Computed values

amorphous SiO2 with 4.1 OH per nm², Si atom (in C4H11OSi; bonded to O and 2 C, and to O of the surface) of the adsorbed product of the step O-H* + SiMe3(OEt) → O-SiMe2(OEt)* + CH4, coverage 0.69 per nm² by HSE06 ΔSCF on r2SCAN+rVV10 geometries (remark: not checked against measurements; one small patch, and a learned potential made the glass; the surface is metastable, as it has a lower form; the product may have lower forms) => core-level Si 2p3/2 binding-energy shift (relative to Si bonded to O and 3 C in gaseous SiMe3(OEt)) 1.04 eV
the gas-phase dissociative ionization e⁻ + Cu(dmap) → Cu + dmap⁺ (rearranged) + 2 e⁻, dmap: 1-dimethylamino-2-propoxo by r2SCAN-D4//ωB97X-D3(BJ) (remark: not checked against measurements) => E_th (thermochemical, 0 K) 8.04 eV
wurtzite GaN, magnesium interstitial defect, direction-averaged, defect charge +2, carrier-phonon scattering not included by r2SCAN + T-matrix and Boltzmann transport (remark: this method missed its lab check on dopants that give free carriers; the defect's scattering is probably a little low) => defect concentration n_d that lowers κ_L by 10% at 300 K 5.5e+18 per cm³, defect concentration n_d that lowers κ_L by 50% at 300 K 1e+20 per cm³
perovskite modification of BiScO3, T = 0 K, single domain, constant-strain conditions, stress-free R3c geometry, pseudo-cubic c ≥ b ≥ a by LDA (remark: not checked against measurements; the cell is polar, so this may be a frozen ferroelectric's response) => minimum eigenvalue of the total (electronic + ionic) dielectric tensor 27.7, intermediate principal static dielectric constant 46.2, maximum static dielectric eigenvalue ε_max 46.3
beta-Si3N4, yttrium atom occupying a silicon lattice site, charge -2, spin 1/2, about Cs symmetry, nucleus: Si with 4 N at 1.62 to 1.76 Å, 3.07 Å from the atom with the most spin, mean of 2 alike by DD-PBE0 on HSE06 geometries (remark: this charge is never the stable one; the isotropic part lacks core polarization) => ²⁹Si isotropic hyperfine coupling constant -59.0 MHz, ²⁹Si dipolar hyperfine coupling T (A∥ = a_iso + 2T) -2.58 MHz
isomerization of the cyclic adsorbate cyclo[CCCHCHCHCH]* to ring-opened CCHCHCHCHC* on Ru(0001) by harmonic transition-state theory on optB88-vdW//rev-vdW-DF2 (remark: the same calculation in rev-vdW-DF2 missed its lab check on barriers) => log₁₀ of the forward rate constant k_f (s⁻¹) at 200 °C 4.8, log₁₀ of the forward rate constant k_f (s⁻¹) at 300 °C 6.3, log₁₀ of the forward rate constant k_f (s⁻¹) at 400 °C 7.3, decadic logarithm of the backward rate coefficient in s⁻¹ at 300 °C 0.9
an O vacancy in amorphous In-Ga-Zn oxide (In:Ga:Zn = 5:1:3) by HSE06 + transition-state theory with r2SCAN prefactors (remark: a learned potential made the glass; not checked against measurements) => standard deviation over samples of the activation energy of the defect's diffusivity at charge +2, 100 to 400 °C 0.23 eV
neutral Be atom interacting with a neutral Ba atom in vacuum, lowest-energy electronic solution found, head-on encounter, energy as E_CM by scalar-relativistic r2SCAN (remark: not checked against measurements) => internuclear separation at closest approach for E = 1000 eV 0.3843 angstrom, internuclear separation at closest approach for E = 3000 eV 0.2386 angstrom
diamond cubic Si, fluorine interstitial defect neighboring a substitutional aluminum atom, defect charge 0, C1 point symmetry by r²SCAN => F–Si bond length at the defect (64-site supercell, single k-point) 1.686 angstrom, Al–F bond length at the defect (64-site supercell, single k-point) 1.782 angstrom, net spin magnetic moment 0 μ_B
Σ13 (510)/[001] symmetric tilt boundary in a bcc molybdenum bicrystal by r²SCAN => site-to-nucleus distance of the largest interstitial site 2.31 angstrom
CH3C(CH)NCHCHNC(CH)CH3 on Al/Ni-terminated NiAl(110) by optB88-vdW//rev-vdW-DF2 (remark: the same calculation in rev-vdW-DF2 missed its lab check) => ΔE_form with CH4, NH3 and H2 gases as the energy reference 8.48 eV
appearance of Cl⁺ from gaseous MoO2HCl under electron impact (co-products: MoO2H + 2 e⁻) by PBE0-D3(BJ)//ωB97X-D3(BJ) (remark: not checked against measurements) => E_th (thermochemical, 0 K) 17.43 eV
bare Ru(0001) versus amorphous Si3N4 with 4.3 NH2 and 4.3 NH per nm², initial uptake of tricarbonyl(2,3-dimethylbutadiene)ruthenium after the inhibitor acetylacetone (enol) (100 Pa; a layer with a one-molecule gap in each cell wherever it stays), precursor supplied at 10 Pa by transition-state theory on rev-vdW-DF2//r2SCAN+rVV10 (no better than guessing on published processes) (remark: this method missed its lab check on sticking probabilities; first steps on ideal surfaces, not a film's selectivity; one patch of a glass that a learned potential made; the slab has a lower form; this approach missed its lab check on selectivity; uptake on Ru(0001) may be too high) => orders of magnitude by which uptake on Ru(0001) is faster than on Si3N4 at 150 °C 17.5, orders of magnitude by which uptake on Ru(0001) is faster than on Si3N4 at 250 °C 15.0, orders of magnitude by which uptake on Ru(0001) is faster than on Si3N4 at 350 °C 13.3
decomposition of surface-bound CH3NC(CH3)NCH2O to surface-bound CH3NC(CH3)NCHO and hydrogen adatom on Cu(111) by r2SCAN+rVV10//rev-vdW-DF2 (remark: the same calculation in rev-vdW-DF2 missed its lab check) => activation energy from the adsorbed reactant 0.88 eV
reactant complex of the gas-phase reaction Hf(MeCp)2(CH3)2 + HOSiH2OSiH2OH → Hf(OSiH2OSiH2OH)(MeCp)2(CH3) + CH4, singlet; second reactant: a molecular model of a pair of neighbouring silanols; surface modeled: silica by ωB97M-V//ωB97X-D3(BJ) (remark: not checked against measurements) => ΔH(298 K) relative to separated reactants -30.4 kJ/mol
wurtzite AlN (space group P63mc), antisite nitrogen on the aluminum sublattice, spin state with total moment 0 μB for defect charge 0 and 1 μB for defect charge -1, metastable form of the defect at charge -1 by HISS + one-dimensional multiphonon theory with HSE06 coupling (remark: a lower electronic state was found; one vibration describes it poorly; such values missed their lab check badly, and real capture can be far faster) => σ_n (direct multiphonon, 300 K, q = 0) 2e-14 cm²